Calculations on Y2InS in No. 166 with r2SCAN+rVV10 yield a bulk elastic modulus of 75 GPa.
Calculations on SrMgSn(PO4)2 in No. 2 with r2SCAN yield a bulk elastic modulus of 35 GPa.
Calculations on BaMgNiF6 in No. 163 with r2SCAN+U yield a bulk elastic modulus of 69 GPa.
With r2SCAN+rVV10, we obtain for RuBi4I2 in No. 87 a bulk elastic modulus of 18 GPa.